Calculations on Au_La in amorphous LaO (atomic ratio La:O = 40:60) (mean over sites, Fermi level at the valence band's top, against fcc Au and double hcp La) with r²SCAN (remark: the same calculation in HSE06 failed its lab check; a learned potential made the glass) yield a defect formation energy (q = +1) of 7.93 eV, a defect formation energy (q = 0) of 8.08 eV, a defect formation energy (q = -1) of 9.50 eV and a defect formation energy (q = -2) of 10.10 eV. Calculations on amorphous ZrHfLuTiOx (Zr:Hf:Lu:Ti = 51:29:12:8) with r²SCAN+rVV10 (remark: a learned potential made the glass) yield a Cahill minimum lattice thermal conductivity at 300 K of 1.0 W m⁻¹ K⁻¹, a Cahill–Pohl κ_min in the high-temperature limit of 1.1 W m⁻¹ K⁻¹, a vL of 5.35 km s⁻¹ and a shear wave speed of 2.80 km s⁻¹. With HSE, we obtain for Na_Si in amorphous Si3N4 (remark: this method missed its lab check in oxides; a learned potential made the glass) a standard deviation of the site distribution of vertical levels for the -2 to -3 transition, referenced to the valence band top of 0.53 eV and a standard deviation of the site distribution of vertical levels for the -3 to -2 transition, referenced to the valence band top of 0.45 eV. With r²SCAN+rVV10, we obtain for amorphous Al65Ca19B16 oxynitride with 5% N (remark: a learned potential made the glass; this method failed its lab check; its conductivities tend to be low) a thermal conductivity (Allen-Feldman, 100 K) of 0.491 W m⁻¹ K⁻¹, a thermal conductivity (Allen-Feldman, 150 K) of 0.721 W m⁻¹ K⁻¹, a thermal conductivity (Allen-Feldman, 200 K) of 0.886 W m⁻¹ K⁻¹, a thermal conductivity (Allen-Feldman, 250 K) of 1.00 W m⁻¹ K⁻¹, a thermal conductivity (Allen-Feldman, 400 K) of 1.20 W m⁻¹ K⁻¹ and a thermal conductivity (Allen-Feldman, 500 K) of 1.26 W m⁻¹ K⁻¹. Calculations on amorphous Hf-La-Y-O-N (cation ratio Hf:La:Y = 70:23:7, N/(N+O) = 0.43) with r²SCAN+rVV10 (remark: a learned potential made the glass) yield a phonon heat capacity Cv(500 K) in the harmonic approximation of 0.306 J/(g K) and a phonon heat capacity Cv(600 K) in the harmonic approximation of 0.315 J/(g K). Calculations on amorphous Hf67Al23Mg10 oxide with r²SCAN+rVV10 (remark: a learned potential made the glass) yield a volumetric mass density of 7.957 g cm⁻³, a Young's modulus of 155.899 GPa, an average number of nearest neighbors per cation of 5.887, an average bond distance of 2.053 Å and a per-atom formation energy of -3.570 eV atom⁻¹. With r²SCAN+rVV10, we obtain for amorphous Hf60Al40 oxide (remark: a learned potential made the glass) a density d of 7.51 g cm⁻³. Calculations on amorphous Si-Zr-O-N (cation ratio Si:Zr = 78:22, N/(N+O) = 0.29) with r²SCAN+rVV10 (remark: a learned potential made the glass; this method failed its lab check; its conductivities tend to be low) yield a thermal conductivity (Allen-Feldman, 100 K) of 0.407 W m⁻¹ K⁻¹, a thermal conductivity (Allen-Feldman, 150 K) of 0.583 W m⁻¹ K⁻¹, a thermal conductivity (Allen-Feldman, 200 K) of 0.712 W m⁻¹ K⁻¹, a thermal conductivity (Allen-Feldman, 250 K) of 0.807 W m⁻¹ K⁻¹, a thermal conductivity (Allen-Feldman, 400 K) of 0.981 W m⁻¹ K⁻¹ and a thermal conductivity (Allen-Feldman, 500 K) of 1.04 W m⁻¹ K⁻¹.